KLaRu2O6 in R32 by r²SCAN => decomposition energy (negative if stable) 9 meV atom⁻¹, density of states at the Fermi level 0.25 per eV per atom
ordered Rb0.5K0.5CaP in P4/nmm by r2SCAN+rVV10 => decomposition energy (negative if stable) 0 meV atom⁻¹
CuCl2 (cupric chloride) in I-42d by r²SCAN => decomposition energy (negative if stable) 93 meV atom⁻¹
AgCrF3 in C2/c by r2SCAN+U => decomposition energy (negative if stable) 376 meV atom⁻¹
TlReOCl5 in Cc by r2SCAN+rVV10 => decomposition energy (negative if stable) 21 meV atom⁻¹
Ac3HfAs5 in P-62m by r²SCAN => decomposition energy (negative if stable) 27 meV atom⁻¹, density of states at the Fermi level 0.20 per eV per atom
NaV2Br6 in Fdd2 by r2SCAN+U => decomposition energy (negative if stable) 29 meV atom⁻¹
Sr2ZrCl8 in P-1 by r2SCAN+rVV10 => decomposition energy (negative if stable) 36 meV atom⁻¹
Zr6BeSb2 in P-62m by r²SCAN => decomposition energy (negative if stable) -62 meV atom⁻¹, density of states at the Fermi level 0.42 per eV per atom
Li4SnS4 (lithium orthothiostannate) in I41/amd by r²SCAN => decomposition energy (negative if stable) 82 meV atom⁻¹
TmWIr6 in P4/mmm by r²SCAN => decomposition energy (negative if stable) 5 meV atom⁻¹, density of states at the Fermi level 0.47 per eV per atom
Ti3Nb6Se in Cmcm by r2SCAN+rVV10 => decomposition energy (negative if stable) 45 meV atom⁻¹, density of states at the Fermi level 1.10 per eV per atom